Formula	Case	Functional	Remark	Mixing enthalpy ΔH_mix with respect to HfZrSe4 and HfZrS4 in the same 2D structure [meV/atom]
Hf2Zr2Se3S5	sheet	BLYP	doubtful: it includes the strain energy of another functional's geometry	1.730